| crystal | system | method | remark | result |
|---|---|---|---|---|
| clean Si(001)-2×1 | reaction 2 As (top layer) → As2(g) + a dimer vacancy (desorption of a group V dimer) at the two atoms of one dimer (bare As and bare As), 2.36 nm² cell | r2SCAN+rVV10 | not checked against measurements; its electronic state is in doubt | ΔE to the non-interacting products (reaction energy) 5.37 eV |
| amorphous Al2O3 | reaction Al-O + HF → Al-F + H-O of one molecule with one Al-O bond, at one 1.79 Å bond picked as typical, with the attacked Al bonded to 4 O, and the leaving O to 3 Al at angles of 125° and 134° to the bond | rev-vdW-DF2 on r2SCAN+rVV10 geometries | the same calculation in r2SCAN+rVV10 missed its lab check on reaction energies; a learned potential made the glass; other bonds change too; the search is unsure in glasses with a metal; the molecule falls apart with no barrier; the attacked bond doesn't fully break | ΔE_rxn (vs. free molecule + empty glass, negative = favourable) -0.76 eV |
| (110) surface of niobium carrying 7.3 F per nm² on the terrace | etch step *NbF3 + *F → NbF4(g) (the Nb is an adatom, and takes F from the terrace), 1.23 nm² cell | RPBE//r2SCAN+rVV10 | not checked against measurements; the open-shell product is less sure | ΔEr for forming the separated products 1.55 eV; E_des(product) 1.61 eV; desorption energy of the gas-phase product from its most stable adsorbed configuration found 1.93 eV |
| Si0.5Ge0.5(100)-(2×1), with one Cl on each dimer atom | etch step (*Ge)SiCl3 → *GeCl + SiCl2(g) (SiCl2 leaving; once the site has reacted with 2 Cl2), at the Si that starts bonded to Cl at 2.07, Cl at 2.07, Cl at 2.08, Cl at 2.69 and Ge at 2.55 Å, whose 2.07 Å bond breaks, whose 2.55 Å bond breaks, 1.22 nm² cell | RPBE//r2SCAN+rVV10 | r2SCAN+rVV10 missed its lab check on desorption; includes the strain of a crowded layer; may include the relief of strain in an etched pit; one random arrangement of the alloy; other bonds change too | net energy change of the reaction ending in isolated products -0.33 eV; E_des of the gaseous product -0.56 eV |
| clean ruthenium (0001) surface | reaction iPrOH → OiPr* + H* (by O-H scission; iPrOH = isopropanol), 1.01 nm² cell | rev-vdW-DF2//r2SCAN+rVV10 | not checked against measurements | energy change of reaction from isolated reactants to adsorbed products -1.66 eV |
| clean copper (111) surface | reaction Ru(dmbd)(CO)3 → Ru(CO)3* + dmbd* (Ru(dmbd)(CO)3 = tricarbonyl(2,3-dimethylbutadiene)ruthenium) at a full inhibitor layer of ethanol (bound by EtOH → C2H5O* + ½ H2; 4.7 per nm²), less one molecule per cell,, 1.48 nm² cell | optB88-vdW//r2SCAN+rVV10 | not checked against measurements; the inhibitors move aside, over an unknown barrier | energy change of reaction from isolated reactants to adsorbed products -0.94 eV |
| CH₃N* dissociation to CH₂N* + H* at the (111) surface of iridium | - | optB88-vdW//rev-vdW-DF2 | not checked against measurements | ΔE_rxn (species adsorbed separately) 0.24 eV |
| the reaction TaHCl4* → TaCl4* + H* on Al-terminated Al3Ta(110) | - | optB88-vdW//rev-vdW-DF2 | this method puts whole depositions too far uphill; the program warned about an electronic state | ΔE_rxn (species adsorbed separately) -0.08 eV |
| Hf₂Si₂O₅N₂ in non-crystalline form | reaction Si-O + HF → Si-F + H-O of one molecule with one Si-O bond, at one 1.6 Å bond picked for a low transition state, with the attacked Si bonded to 3 O and 1 N, and the leaving O to 1 Si and 1 Hf at an angle of 137° to the bond | rev-vdW-DF2 on r2SCAN+rVV10 geometries | the same calculation in r2SCAN+rVV10 missed its lab check on reaction energies; a learned potential made the glass; other bonds change too; the search is unsure in glasses with a metal; the attacked bond doesn't fully break | ΔE_rxn (vs. free molecule + empty glass, negative = favourable) -0.71 eV |
| Al(CH₃)F* dissociation to Al(CH₃)* + F* at the (321) surface of molybdenum | - | rev-vdW-DF2 | this method puts whole depositions too far uphill | ΔE_rxn (species adsorbed separately) -0.31 eV |
| reaction Ti(N(CH3)2)* → Ti(CH3NCH2)* + H* on Al-terminated Al3Ti(110) | - | rev-vdW-DF2 | this method puts whole depositions too far uphill; the program warned about an electronic state | ΔE_rxn (species adsorbed separately) 0.07 eV |
| hydroxylated α-cristobalite SiO₂(101) with 4.9 single silanols per nm² | reaction O-AlMe(OiPr)* → O-AlHMe* + Me2C=O (β-hydride elimination; following O-H* + AlMe2(OiPr) → O-AlMe(OiPr)* + CH4; the grafted Al is bonded to one O and one OH of the surface), 1.63 nm² cell | r2SCAN+rVV10 | not checked against measurements | ΔE to the non-interacting products (reaction energy) 2.73 eV; energy of reaction to the separated products, best of the sites examined 2.59 eV; E_rxn, adsorbed final state, no desorption 1.87 eV; energy required to desorb the gaseous product 0.86 eV |
| CH₃N(C)CH₂* dissociation to CH₃N(C)CH* + H* at the (111) surface of nickel | - | RPBE//rev-vdW-DF2 | not checked against measurements | ΔE_rxn (species adsorbed separately) 0.22 eV |
| Al(N(CH₃)₂)2I* → Al(N(CH₃)₂)2* + I* on the Al-terminated γ-TiAl(110) surface | - | r2SCAN+rVV10//rev-vdW-DF2 | this method puts whole depositions too far uphill; the slab's lower magnetic state isn't used | ΔE_rxn (species adsorbed separately) 0.20 eV |
| clean cobalt (0001) surface | reaction WF6 → WF5* + F*, 0.84 nm² cell | rev-vdW-DF2//r2SCAN+rVV10 | not checked against measurements | annealed-surface reaction energy, separated reactants to adsorbed products -0.49 eV |
| bare (001) surface of monoclinic HfO₂ | etch step (*Cl)3(*O)(*OH)HfCl → the surface without it + HfCl4(g) (HfCl4 leaving; once the site has reacted with 4 HCl), 1.06 nm² cell | ωB97M-V//r2SCAN+rVV10 | not checked against measurements; the surface is metastable, as it has a lower form | ΔEr for forming the separated products 1.90 eV; E_des(product) 2.91 eV |
| Zr₂Al₂O₇ in non-crystalline form | reaction Zr-O + HF → Zr-F + H-O of one molecule with one Zr-O bond, mean over 2 typical bonds | rev-vdW-DF2 on r2SCAN+rVV10 geometries | the same calculation in r2SCAN+rVV10 missed its lab check on reaction energies; a learned potential made the glass; the search is unsure in glasses with a metal; many such bonds gave no path; at some sites the attacked bond doesn't fully break | ΔE_rxn (vs. free molecule + empty glass, negative = favourable) 0.41 eV |
| the reaction CO* → C* + O* on Al-terminated RuAl(100) | - | RPBE//rev-vdW-DF2 | not checked against measurements | ΔE_rxn (species adsorbed separately) -0.27 eV |
| the reaction cyclo[CH(Si)CHCHCHCH]* → (Cp)* + Si* on Ru/Si-terminated CsCl-type RuSi(110) | - | r2SCAN+rVV10//rev-vdW-DF2 | not checked against measurements | ΔE_rxn (species adsorbed separately) 0.42 eV |
| Si(100)-(2×1):F with one F on each dimer atom | etch step (*Ge)2(*SiF)SiF → the surface without it + SiF2(g) (SiF2 leaving, with its neighbour's F; Ge in place of two of the site's Si neighbours), 1.18 nm² cell | HSE06-D3(BJ)//r2SCAN+rVV10 | r2SCAN+rVV10 missed its lab check on desorption; for the first to leave a perfect terrace | ΔEr for forming the separated products 4.61 eV |
| scission of surface-bound Si(CH3)2 into surface-bound SiCH3 and CH3 on the Al termination of θ-CuAl2(001) | - | r2SCAN+rVV10//rev-vdW-DF2 | not checked against measurements | ΔE_rxn (species adsorbed separately) 0.19 eV |
| CH₃C(CH₂)(CH₃)NH₂* decomposition to CH₃C(CH₂)₂NH₂* + H* over Mo/N-terminated β-Mo₂N(001) | - | r2SCAN+rVV10//rev-vdW-DF2 | not checked against measurements | ΔE_rxn (species adsorbed separately) -0.34 eV |
| elementary step AlH₃* + ScCl₃* → AlH₃Cl* + ScCl₂* on Al/Sc-terminated Al₃Sc(111) | - | r2SCAN+rVV10//rev-vdW-DF2 | this method puts whole depositions too far uphill | ΔE_rxn (species adsorbed separately) 1.12 eV |
| the reaction SiCl2F* → SiCl2* + F* on Si-terminated Mo5Si3(110) | - | optB88-vdW//rev-vdW-DF2 | not checked against measurements | ΔE_rxn (species adsorbed separately) 0.00 eV |
| β-Si₃N₄(0001) with 6.0 OH/nm² and 6.0 NH/nm² | reaction O-H* + Hf(NEtMe)4 → O-Hf(NEtMe)3* + HNEtMe (Hf(NEtMe)4 = tetrakis(ethylmethylamido)hafnium), 1.50 nm² cell | rev-vdW-DF2//r2SCAN+rVV10 | not checked against measurements; the slab has a lower form | energy change of reaction from isolated reactants to adsorbed products -1.53 eV; ΔE_rxn (separated reactants → separated products) -1.50 eV; energy of desorption of the volatile product 0.02 eV |
| Si₂N₂O in non-crystalline form | reaction Si-N + H2O → Si-OH + H-N of one molecule with one Si-N bond, at one 1.79 Å bond picked for a low transition state, with the attacked Si bonded to 4 N, and the leaving N to 3 Si at angles of 93° and 156° to the bond | r2SCAN on r2SCAN+rVV10 geometries | the same calculation in r2SCAN+rVV10 missed its lab check on reaction energies; a learned potential made the glass | ΔE_rxn (vs. free molecule + empty glass, negative = favourable) -0.97 eV |
| the reaction CNH2* → NH2* + C* on Al/Rh-terminated RhAl(110) | - | optB88-vdW//rev-vdW-DF2 | not checked against measurements | ΔE_rxn (species adsorbed separately) 0.74 eV |
| elementary step HCN* → CH* + N* at the Ni/Si-terminated (111) surface of NiSi | - | RPBE//rev-vdW-DF2 | not checked against measurements | ΔE_rxn (species adsorbed separately) -0.05 eV |
| elementary step Al(CH₃)F₂* → AlF₂* + CH₃* on CoAl(110) with mixed Al/Co termination | - | RPBE//rev-vdW-DF2 | this method puts whole depositions too far uphill | ΔE_rxn (species adsorbed separately) -0.09 eV |
| bond scission in adsorbed CH₃CH₂CH₂ yielding CH₃CH₂CH* + H* on the Si/Ti-terminated (131) plane of the C54 polymorph of TiSi₂ (Miller indices for a < b < c) | - | rev-vdW-DF2 | not checked against measurements | ΔE_rxn (species adsorbed separately) -0.08 eV |
| the reaction CH3CHCHC* → CH2CHCHC* + H* on Si-terminated TiSi(210) (axes b < c < a) | - | RPBE//rev-vdW-DF2 | not checked against measurements | ΔE_rxn (species adsorbed separately) 0.69 eV |
| clean GaP(110) | reaction As (adatom) + P (top layer) → As (top layer) + P (adatom) (an adatom's exchange into the top layer), 1.25 nm² cell | r2SCAN+rVV10 | not checked against measurements | ΔrE 0.44 eV |